DFT results

Calculations on Zn2SnO4 (P4122) doped with W on 6.25% of the Sn sites (7.7×10²⁰ cm⁻³) (periodically doped with neutral impurities, r2SCAN cell parameters from before doping, excluding SOC) with r²SCAN (remark: not checked against measurements; dopant states pin the Fermi level, so the carrier count is an estimate) yield a Ē(third-lowest majority-spin W d level, CB) − E_VBM of 3.05 eV, a bottom of the third-lowest majority-spin W d level in the conduction band (above the valence band edge) of 2.98 eV, a top of the third-lowest majority-spin W d level in the conduction band (above the valence band edge) of 3.11 eV, a filling of the third-lowest majority-spin W d level in the conduction band of 0.0 % and a share on W of the third-lowest majority-spin W d level in the conduction band of 70 %.